Simulation summary

Compound	Space group	System	Theory	Remark	Result
gaseous Si3Cl8	-	name: octachlorotrisilane	B2GP-PLYP-D3(BJ)//ωB97X-D3(BJ)	not checked against measurements	vertical electron affinity 0.39 eV; anion vertical detachment energy 2.70 eV
bare C54-phase TiSi2(001)	-	O atom (bonded to C, and to Ti of the surface) of intact adsorbed hexafluoroacetylacetone (enol), coverage 0.64 per nm²	r2SCAN ΔSCF on r2SCAN+rVV10 geometries	its lab check passed, but had no case like this; the thin slab distorts; the surface is metastable, as it has a lower form	core-level O 1s binding energy (from the Fermi level, calibrated to one measured line) 531.76 eV
CH3CHCH2/NiSi2(111) (Si-terminated)	-	-	r2SCAN+rVV10//rev-vdW-DF2	the same calculation in rev-vdW-DF2 missed its lab check	adsorption energy (negative if bound) -1.23 eV; formation energy (against CH4(g) and H2(g)) 1.94 eV
Sn_Ni in NiSi(111) (Ni/Si-terminated, site depth 0.3 Å)	-	axes b < a < c, Sn relaxes off the site	RPBE on rescaled rev-vdW-DF2 geometries	the same calculation in rev-vdW-DF2 missed its lab check on pure metals; metastable, as the impurity lies lower away from the site	substitution energy (Sn taken from solid α-Sn, Ni returned to ferromagnetic solid Ni) 0.76 eV
aqueous-phase [VO2(H3PO4)(H2O)3]+	-	distorted octahedral, singlet, ligand bound by 1 phosphoryl O, protonated at phosphoryl O ×3; ligand, in any protonation state: phosphate	B3LYP-D4/C-PCM with no outer waters	-	O-H bond length of the most positive H 0.976 Å; zero-point energy 347.7 kJ/mol; coordination number of V 6
zinc-blende AlP	F-43m	Co_i, with the pure elements as reservoirs	r2SCAN with HSE06 band edges	a lower state may be missing; not checked against measurements	formation energy with Fermi level in mid gap 1.28 eV; most stable charge with Fermi level in mid gap 1 e
Mo3Si film grown by thermal ALD from successive MoOCl4, SiHCl3 and H2 exposures, in that order, on Si-terminated Mo3Si(110)	-	doses: 10 Pa for 2 s then 100 Pa for 10 s then 100 Pa for 10 s, with 5 s purges	a mean-field microkinetic model on r2SCAN+rVV10//rev-vdW-DF2 (worse than guessing on published processes)	this model missed its lab check; some by-products' volatility is assumed; saturation is unsure, as dense layers rebuild the surface; no growth of Mo3Si, with solid SiO2 favoured; that may be false, as this functional puts deposition too far uphill	net Mo growth per cycle (300 °C) 0.00 atoms/nm²; net Si growth per cycle (300 °C) 0.00 atoms/nm²
Co solute at the Σ7(321)[-111] STGB of fcc Cu	-	one solute atom per 0.96 nm²	DFT (PBEsol)	only its sign in r2SCAN was checked against measurements	Rice-Wang change in the work of separation per solute atom (negative if embrittling) (solute at its most stable site on either fracture surface) -0.04 eV
Si(100)(2×1)-Cl, one Cl atop each dimer atom	-	etch step (*Ge)2(*SiCl)SiCl + Cl(g) → (*Ge)2SiCl2 + *SiCl• (Cl• breaking the Si-Si dimer bond; Ge in place of two of the site's Si neighbours), 1.18 nm² cell	rev-vdW-DF2//r2SCAN+rVV10	not checked against measurements; other bonds change too; without the halogen atom's spin-orbit coupling	reaction energy (from the separated reactants to the product) -1.55 eV
amorphous oxide with a metal composition of In:Ga:Zn = 3:2:1	-	In atom (bonded to 5 O and 1 H; to 6 O without the defect; 1.95 Å from the defect) at interstitial H (charge -1; as H on metal; nearest metals Ga at 1.8 Å, In at 2.0 Å, Zn at 2.4 Å, In at 2.5 Å and Ga at 2.8 Å)	DFT (r2SCAN)	such values missed their lab check, which had only other elements; a learned potential made the glass; usually not the lowest form at this charge; includes a lasting rearrangement of the glass; the sign means little, as η is near 1	quadrupole coupling C_Q of ¹¹⁵In 203 MHz; field-gradient asymmetry η 0.99
α-cristobalite SiO2(101) with 4.9 Q³ silanols/nm²	-	C atom (in C4H11N2, which has no bond to the surface; bonded to 2 N and C) of reacted N,N'-dimethylacetamidine (turned into C4H11N2 (with H from the slab, with no bond to the surface)), coverage 0.61 per nm²	r2SCAN+rVV10	other products may be lower	bond length C-N 1.32 Å; bond length C-C 1.49 Å; height above the adsorbate-free surface's top heavy atom 1.5 Å
amorphous oxide with a metal composition of In:Ga:Zn = 2:1:1	-	hydroxyl's O at interstitial H (charge -1; with two electrons trapped on metals)	LAK on r2SCAN geometries	such values missed their lab check; a learned potential made the glass; most sites may ionize in a larger cell; some sites aren't minima in HSE06; most sites include a lasting rearrangement of the glass; most sites are probably less stable than at charge +1	size of the quadrupole coupling C_Q of ¹⁷O (mean over the 4 sites where it's bonded to 1 In and 1 Ga) 5.50 MHz; size of the quadrupole coupling C_Q of ¹⁷O (mean over the 3 sites where it's bonded to 1 In, 1 Ga and 1 Zn) 6.04 MHz; size of the quadrupole coupling C_Q of ¹⁷O (mean over the 3 sites where it's bonded to 1 In and 2 Zn) 4.30 MHz
SiHBr⁺ formation from gas-phase SiH2Br (e⁻ + SiH2Br → SiHBr⁺ + H + 2e⁻)	-	-	CCSD(T)//ωB97X-D3(BJ)	not checked against measurements	thermochemical threshold energy at 0 K 11.51 eV
amorphous oxide with a metal composition of In:Ga:Zn = 1:3:2	-	O atom (bonded to 2 Ga and 1 Zn; 3.44 Å from the defect) at interstitial H (charge -1; as a hydroxyl; nearest metals Zn at 2.4 Å, Zn at 2.5 Å, Zn at 2.8 Å, In at 2.9 Å and Ga at 2.9 Å)	LAK on r2SCAN geometries	such values missed their lab check; a learned potential made the glass; metals trap two of the electrons, and in HSE06 such forms are almost never as stable as charge +1	quadrupole coupling C_Q of ¹⁷O 4.72 MHz
amorphous Si2N2O surface terminated with 1.7 NH2, 3.4 OH and 3.4 NH groups per nm²	-	reaction N-H* + SnCl4 → N-SnCl3* + HCl, 1.18 nm² cell	r2SCAN+rVV10	not checked against measurements; its edge-sharing tetrahedra may be unusually reactive; one patch of a glass that a learned potential made; the slab has a lower form	reaction energy (from the separated reactants to the separated products) 0.09 eV
the reaction Ir(CH2CHCH2)(CO)3* + O* → Ir(CH2CHCH)(CO)3* + OH* on Ir(211)	-	-	harmonic transition-state theory on RPBE//rev-vdW-DF2	the barrier may be far too high, as the path may not begin at the reactant's lowest pose; further bonds break past the saddle	log10 of the forward rate constant in s⁻¹ (200 °C, per site at unit coverages) -9.1; log10 of the forward rate constant in s⁻¹ (300 °C, per site at unit coverages) -5.2; log10 of the forward rate constant in s⁻¹ (400 °C, per site at unit coverages) -2.5; log10 of the backward rate constant in s⁻¹ (300 °C, per site at unit coverages) -12.3
wz-ZnO with a cation-site Be concentration of 25%	-	stress-free, one quasi-random Zn36Be12O48 cell	hybrid DFT (HSE06)	this method missed its lab check	theoretical band gap (counting any defect levels) 3.38 eV
MgO	-	V_O, charge +1, spin 1/2, about Oh symmetry, nucleus: O with 6 Mg at 2.10 to 2.11 Å, 3.57 Å from the atom with the most spin, mean of 24 alike	hybrid DFT (HSE06)	-	principal ¹⁷O hyperfine value (smallest in size) -0.66 MHz; principal ¹⁷O hyperfine value (middle in size) -0.68 MHz; principal ¹⁷O hyperfine value (largest in size) -0.96 MHz; core-polarization part of the isotropic ¹⁷O hyperfine coupling -0.01 MHz
H_i in a-In-Ga-Zn-O (In:Ga:Zn = 2:3:1)	-	charge +1, as a hydroxyl whose O is bonded to Zn at 2.05 Å, In at 2.15 Å, In at 2.54 Å, with the next O 1.72 Å from H	DFT (r2SCAN)	a learned potential made the glass; this method's wavenumbers just missed their lab check	harmonic O-H stretch wavenumber 3040 cm-1; O-H bond length 1.001 Å; Bader charge of H 0.62 e
amorphous InGaZnO4 of low density (4.75 g/cm³)	-	Zn atom (bonded to 4 O at 1.94 to 2.01 Å), defect-free, quenched sample 7	DFT (r2SCAN)	such values missed their lab check; a learned potential made the glass; the sign means little, as η is near 1	quadrupole coupling C_Q of ⁶⁷Zn -14.0 MHz; field-gradient asymmetry η 1
gaseous W(C6H6)	-	name: (benzene)tungsten	ωB97M-V//ωB97X-D3(BJ)	a ground state's spin is unsure	change in the cation's energy on relaxing from the neutral's geometry -0.02 eV; change in the anion's energy on relaxing from the neutral's geometry 0.00 eV
a bilayer of H-WSTe (Te-W-S from the bottom) on MoSe2 in AbA AbA stacking	-	sites lettered from the bottom, anions in capitals, strained to a common lattice	rev-vdW-DF2	not checked against measurements; sensitive to the choice of valence shells	energy relative to AbA BcB stacking 67.61 meV per unit cell; interlayer spacing between the facing atomic planes 3.948 Å
(Al, Ta) co-doped rutile TiO2 with 1 Al and 1 Ta on Ti sites in 8 formula units	-	lowest arrangement found, (101) film clamped to the lattice of MoO2, space group P1	r2SCAN+rVV10	not checked against measurements; for one orientation of the dopants	strain energy relative to the stress-free cell 110.6 meV per formula unit; mean in-plane stress (positive if tensile) 11.7 GPa; strain imposed on the film's plane through the basal lattice constant (positive if tensile) 5.84 %; strain imposed on the film's plane through lattice constant c (positive if tensile) -5.96 %
wurtzite-type AlN	-	(0001) film at +1% biaxial strain	DFT (r2SCAN)	the same calculation in r2SCAN+rVV10 missed its lab check	electromechanical coupling kt² 8.5 %
Bi adatom on free-standing 1L 1H-WSe2 with a V_W + 3V_Se defect complex of adjacent sites, cut from the upper face	-	where it lands from below	r2SCAN+rVV10	-	Bader charge of Bi 0.40 e; Hirshfeld moment of Bi 0.08 μB; net spin moment 1 μB; shortest Bi-W distance 2.84 Å
dissociation step *Ru(CH3)(CO) → *Ru(CH3) + *CO on the (0001) facet of Ru	-	-	rev-vdW-DF2	this method puts whole depositions too far uphill	reaction energy (each species adsorbed separately) -0.11 eV
electron-attachment-induced dissociation of gaseous VF into V⁻ and a neutral fluorine atom	-	-	CCSD(T)//ωB97X-D3(BJ)	not checked against measurements	thermochemical threshold energy at 0 K 5.19 eV
gas-phase dissociative ionization e⁻ + HfCl3(OMe) → HfCl3⁺ + OCH3 + 2 e⁻	-	-	ωB97M-V//ωB97X-D3(BJ)	not checked against measurements	thermochemical threshold energy at 0 K 13.12 eV
freestanding ZnO thin film with (11-20) orientation and 10 cation layers derived from the wurtzite structure (P63mc)	-	with 3 HF taken up on each face per 29 Å² cell	r2SCAN+rVV10	not checked against measurements	mean cation Bader charge in cation layer 1 (counted from the surface, mean of both faces) 1.39 e; mean cation Bader charge in cation layer 2 (counted from the surface, mean of both faces) 1.30 e; mean cation Bader charge in cation layer 3 (counted from the surface, mean of both faces) 1.27 e; mean cation Bader charge in cation layer 4 (counted from the surface, mean of both faces) 1.27 e; mean cation Bader charge in cation layer 5 (counted from the surface, mean of both faces) 1.27 e
amorphous oxide with a metal composition of In:Ga:Zn = 4:2:3	-	O atom (bonded to 3 In; 2.77 Å from the defect) at an O vacancy holding two H (charge +2; as one H on metal and a hydroxyl; the missing O was bonded to 3 In; nearest metals In at 2.1 Å, In at 2.5 Å, Zn at 2.8 Å, In at 2.9 Å and Zn at 3.4 Å)	DFT (r2SCAN)	not checked against measurements; a learned potential made the glass; without the cell's charged background, about 0.2 eV higher per unit of positive charge; with the core hole its sign may differ	initial-state O 1s binding-energy shift (relative to its element's mean in the defect-free film) -0.03 eV; initial-state O 1s binding-energy shift (relative to the same atom without the defect) 0.15 eV
B2 NiAl	Pm-3m	Y on Al's site	DFT (r2SCAN)	not checked against measurements	isotropic principal value of the elastic dipole (positive if it expands the crystal) 16.2 eV
the gas-phase silylation SiCl(CH3)3 + SiH4 → CH3SiCl(CH3)SiH3 + CH4	-	-	ωB97X-D3(BJ)	-	reaction entropy at 298 K and 1 bar 14.1 J/(mol K); zero-point contribution to the reaction enthalpy 4.4 kJ/mol